First-principles data

compound	symmetry	system	functional	remark	result
BeTe0.892Se0.108	F-43m	random alloy	r²SCAN	-	mean nearest-neighbour Be–Te distance 2.44 angstrom; mean nearest-neighbour Be–Se distance 2.30 angstrom
MgTaBiO6	P42/mnm	random alloy	r²SCAN	-	mean nearest-neighbour Ta–O distance 1.99 angstrom; mean nearest-neighbour Bi–O distance 2.10 angstrom
GaAs0.927N0.073	F-43m	random alloy	r²SCAN	-	mean nearest-neighbour Ga–As distance 2.45 angstrom; mean nearest-neighbour Ga–N distance 2.07 angstrom
Ti0.103Zr0.897S2	P-3m1	random alloy	r2SCAN+rVV10	-	mean nearest-neighbour Ti–S distance 2.46 angstrom; mean nearest-neighbour Zr–S distance 2.56 angstrom
Hf<sub>x</sub>Mg<sub>1−x</sub>Rh (x = 0.5)	Pm-3m	random mixed crystal	r²SCAN	-	mean nearest-neighbour Hf–Rh distance 2.74 angstrom; mean nearest-neighbour Mg–Rh distance 2.76 angstrom
Ba(Mg<sub>x</sub>Ag<sub>1−x</sub>)<sub>2</sub>Ge<sub>2</sub> (x = 0.75)	I4/mmm	random mixed crystal	r²SCAN	-	mean nearest-neighbour Mg–Ge distance 2.78 angstrom; mean nearest-neighbour Ag–Ge distance 2.77 angstrom
CuAl<sub>x</sub>Ga<sub>1−x</sub>Te<sub>2</sub> (x = 0.75)	I-42d	random mixed crystal	r2SCAN+rVV10	-	mean nearest-neighbour Al–Te distance 2.63 angstrom; mean nearest-neighbour Ga–Te distance 2.64 angstrom
Cu<sub>2</sub>ZnSn<sub>0.5</sub>Ge<sub>0.5</sub>S<sub>4</sub>	Pmn2<sub>1</sub>	random mixed crystal	r²SCAN	-	mean nearest-neighbour Sn–S distance 2.42 angstrom; mean nearest-neighbour Ge–S distance 2.26 angstrom
Sn<sub>x</sub>Pt<sub>1−x</sub>O<sub>2</sub> (x = 0.75)	P4<sub>2</sub>/mnm	random mixed crystal	r²SCAN	-	mean nearest-neighbour Sn–O distance 2.06 angstrom; mean nearest-neighbour Pt–O distance 2.02 angstrom
Ta<sub>5</sub>Si<sub>2.25</sub>Ge<sub>0.75</sub>	I4/mcm	random mixed crystal	r²SCAN	-	mean nearest-neighbour Ta–Si distance 2.67 angstrom; mean nearest-neighbour Ta–Ge distance 2.70 angstrom; average NN distance d(Si–Si) 2.41 angstrom; mean nearest-neighbour Si–Ge distance 2.45 angstrom
Si<sub>x</sub>Cr<sub>1−x</sub>Se<sub>2</sub> (x = 0.875)	P2<sub>1</sub>/c	random mixed crystal	r2SCAN+rVV10	-	mean nearest-neighbour Si–Se distance 2.29 angstrom; mean nearest-neighbour Cr–Se distance 2.33 angstrom
SrMo<sub>x</sub>Ru<sub>1−x</sub>O<sub>3</sub> (x = 0.5)	Pm-3m	random mixed crystal	r2SCAN+U	-	mean nearest-neighbour Mo–O distance 1.99 angstrom; mean nearest-neighbour Ru–O distance 2.01 angstrom
Cr<sub>x</sub>Ti<sub>1−x</sub>B<sub>2</sub> (x = 0.5)	P6/mmm	random mixed crystal	r²SCAN	-	mean nearest-neighbour Cr–B distance 2.33 angstrom; mean nearest-neighbour Ti–B distance 2.35 angstrom
Ti<sub>3</sub>Ga<sub>0.75</sub>Ge<sub>0.25</sub>C<sub>2</sub>	P6<sub>3</sub>/mmc	random mixed crystal	r²SCAN	-	mean nearest-neighbour Ti–Ga distance 2.81 angstrom; mean nearest-neighbour Ti–Ge distance 2.79 angstrom; average NN distance d(Ga–Ga) 3.06 angstrom; mean nearest-neighbour Ga–Ge distance 3.10 angstrom; average NN distance d(Ge–Ge) 3.16 angstrom
Cu<sub>2</sub>Cd<sub>0.75</sub>Co<sub>0.25</sub>SnS<sub>4</sub>	I-42m	random mixed crystal	r²SCAN	-	mean nearest-neighbour Cd–S distance 2.53 angstrom; mean nearest-neighbour Co–S distance 2.31 angstrom
La<sub>x</sub>Y<sub>1−x</sub>NbO<sub>4</sub> (x = 0.1)	C2/c	random mixed crystal	r²SCAN	-	mean nearest-neighbour La–O distance 2.46 angstrom; mean nearest-neighbour Y–O distance 2.36 angstrom
Fe<sub>2</sub>Mn<sub>0.25</sub>V<sub>0.75</sub>Al	Fm-3m	random mixed crystal	r²SCAN	HSE06's gap comes out narrower than the semilocal one, so one of them is wrong	mean nearest-neighbour Fe–Mn distance 2.45 angstrom; mean nearest-neighbour Fe–V distance 2.45 angstrom
Zr2Se0.75S0.25	Pnnm	random alloy	r²SCAN	-	mean nearest-neighbour Zr–Se distance 2.78 angstrom; mean nearest-neighbour Zr–S distance 2.73 angstrom
VRhO<sub>3</sub>	R-3c	random mixed crystal	r2SCAN+U	-	mean nearest-neighbour V–O distance 2.03 angstrom; mean nearest-neighbour Rh–O distance 2.05 angstrom
Ga0.625Fe0.375P	F-43m	random alloy	r²SCAN	-	mean nearest-neighbour Ga–P distance 2.36 angstrom; mean nearest-neighbour Fe–P distance 2.32 angstrom
Al3.5Fe0.5C3	R-3m	random alloy	r²SCAN	-	mean nearest-neighbour Al–C distance 2.05 angstrom; mean nearest-neighbour Fe–C distance 2.07 angstrom
Sr0.969Ru0.031O	Fm-3m	random alloy	r²SCAN	-	mean nearest-neighbour Sr–O distance 2.57 angstrom; mean nearest-neighbour Ru–O distance 2.39 angstrom
Sn<sub>x</sub>Mn<sub>1−x</sub>S (x = 0.938)	Pnma	random mixed crystal	r2SCAN+rVV10	-	mean nearest-neighbour Sn–S distance 2.64 angstrom; mean nearest-neighbour Mn–S distance 2.40 angstrom
Pb<sub>x</sub>Rh<sub>1−x</sub>O<sub>2</sub> (x = 0.25)	P4<sub>2</sub>/mnm	random mixed crystal	r²SCAN	-	mean nearest-neighbour Pb–O distance 2.14 angstrom; mean nearest-neighbour Rh–O distance 1.98 angstrom